Simulation summary

- MgSn2GeO4 (Cm): r²SCAN+rVV10 calculated energy band gap 1.2 eV
- PbSn4S5 (I4/mmm): DFT-PBE V/N 26 Å^3/atom
- Ag2ZnSnTe4 (Fmm2): SevenNet-0 (machine-learned potential) V/N 33 Å^3/atom
- HfMo5CN5 (P3m1), -0.75% biaxial strain in the (0001) plane: PET-MAD-S 1.6 (machine-learned potential) total energy per atom referenced to zero strain 1.674 meV/atom, mean in-plane stress (negative in compression) -3.481 GPa
- rhombohedral Hf₃Zr₂N₅ (hafnium zirconium nitride) (R-3m, rhombohedral), uniaxial strain ∥ [010]: +3%: PET-OMat-S (machine-learned potential) V/N 12 Å^3/atom
- rhombohedral LiBiPb₂O₆ (lithium bismuth lead oxide) (R3, rhombohedral), ε_biax = -1.5% in the (0001) plane: HSE06@PBE calculated Eg (direct) 2.093 eV
- cubic TiGe (titanium germanide) (F-43m, cubic): PET-OMat-S (machine-learned potential) V/N 25 Å^3/atom
- trigonal Zr₂S₃Se (P3m1, trigonal): DFT (LDA) calculated Eg (direct) 0.927 eV
- InS, sheet, +1.5% uniaxial strain in its plane, at right angles to a shortest lattice vector: DFT-PBE (remark: doubtful) hole effective mass (harmonic mean over directions) 3.333 m_e
- tetragonal intermetallic Fe₂Co₃Ni₃ (P4mm, tetragonal): DFT-PBEsol unit-cell parameter a 3.488 Å, cell length c 6.961 Å, volumetric mass density 9.111 g cm⁻³, average nearest-neighbor distance 2.454 Å
- orthorhombic CdSn₅Se₆ (cadmium tin selenide) (Cmm2, orthorhombic), uniaxial strain ∥ [010]: +1%: rVV10 V/N 29 Å^3/atom
- tetragonal MoGaAs (molybdenum gallium arsenide) (I4mm, tetragonal), under biaxial strain of +1.6% in the (110) plane, other dimensions fixed: DFT-r2SCAN density of electronic states g(E) within roughly 0.2 eV on either side of the Fermi level 0.176 states/eV per atom, average Fermi velocity 3.656 10⁵ m/s
- orthorhombic Sn₂PbSi (tin lead silicide) (Pmm2, orthorhombic): DFT (LDA) calculated energy band gap 0.0 eV
- orthorhombic InGa₄As₅ (indium gallium arsenide) (Imm2, orthorhombic), ε_biax = +1% in the (001) plane: PET-OMat-S+D3(BJ) (machine-learned potential) V/N 24 Å^3/atom
- orthorhombic Ni₂GeSi (Pmc2₁, orthorhombic): DFT (LDA) unit-cell parameter a 3.362 Å, b-axis length 5.599 Å, cell length c 5.183 Å, volumetric mass density 7.424 g cm⁻³, average nearest-neighbor distance 2.273 Å, d_min(Si–first shell) 2.250 Å
- tetragonal intermetallic La₂NiIn₅Ga₅ (I-4m2, tetragonal), under biaxial strain of +1.6% in the (001) plane, other dimensions fixed: DFT-PBE density of electronic states g(E) within roughly 0.4 eV on either side of the Fermi level 0.398 states/eV per atom, total energy per atom referenced to zero strain 4.418 meV/atom, mean in-plane stress (negative in compression) 1.752 GPa